Simulation summary

| compound | symmetry | system | functional | absolute Seebeck coefficient S(T = 300 K) at doping level N = 1e+18 cm⁻³ [uV/K] | absolute Seebeck coefficient S(T = 300 K) at doping level N = 1e+19 cm⁻³ [uV/K] | absolute Seebeck coefficient S(T = 300 K) at doping level N = 1e+20 cm⁻³ [uV/K] |
|---|---|---|---|---|---|---|
| orthorhombic BaSmCuS$_3$ | Cmcm, no. 63 | electron carriers | r2SCAN with spin–orbit coupling | -440 | -246 | -88 |